Computed values

Task: estimate the HSE06 result for Y3Sc2AlN6 (C2/m).
Answer: mean Al-site bond distance (CN = 6) 2.231 Å

Q: What does PBEsol give for ordered Sc0.5Al0.5N (C2/m)?
A: The mean Al-site bond distance (CN = 6) is 2.107 Å.